First-principles data

Within transition-state theory on HSE06-D3(BJ)//r²SCAN+rVV10, the reaction [C2H3O2]* + MoOF4 → F* + [C2H3O2]MoOF3 at a full inhibitor layer of acetic acid (bound by AcOH + OH* → C2H3O2* + H2O; 3.4 per nm²), less one molecule per cell, on amorphous SiO2 with 4.1 OH/nm² (10 Pa gas pressure, 1.45 nm² cell) (remark: not checked against measurements; from a constrained structure, not a true saddle; one patch of a glass that a learned potential made; the slab has a lower form; with estimated vibrations) is found to have a log10 of net reaction events per site per second at 250 °C, disregarding competing reactions of 1.5, a log10 of net reaction events per site per second at 400 °C, disregarding competing reactions of 1.0 and a log10 of net reaction events per site per second at 550 °C, disregarding competing reactions of 0.7.